Cd5Te4Cl2 [No. 15], element: Cd
functional: r²SCAN
average screening-induced shift of the cadmium 3d5/2 level: 0.98 eV